| formula | symmetry | functional | B0 [GPa] |
|---|---|---|---|
| SrNiRh | Imma | r²SCAN | 98 |
| Hf2CuGe4 | Cmcm | LDA | 138 |
| VPd | P4/mmm | GGA-PBEsol | 223 |
| Zr2PS | R3m | r²SCAN | 130 |